Computed values

FeS(g) + e⁻ → Fe⁻(g) + S(g) | r²SCAN-D4//ωB97X-D3(BJ) (remark: not checked against measurements) | thermochemical reaction threshold ΔE(0 K): 3.44 eV
gas-phase ion-pair formation e⁻ + ZnH(tBu) → ZnH⁻ + tBu⁺ + e⁻ | r²SCAN-D4//ωB97X-D3(BJ) (remark: not checked against measurements) | thermochemical reaction threshold ΔE(0 K): 8.30 eV
gas-phase dissociative electron attachment e⁻ + Si(GeH3)(OMe)3 → Si(OMe)3⁻ + GeH3 | B2GP-PLYP-D3(BJ)//ωB97X-D3(BJ) (remark: not checked against measurements) | thermochemical reaction threshold ΔE(0 K): 2.04 eV
the gas-phase ion-pair formation e⁻ + SiH3I → SiH2I⁺ + H⁻ + e⁻ | CCSD(T)//ωB97X-D3(BJ) (remark: not checked against measurements) | thermochemical reaction threshold ΔE(0 K): 10.70 eV